First-principles data

Crystal	Space group	Method	ΔEf [eV atom⁻¹]
YRh3B2	P6/mmm, No. 191	PBE	-0.72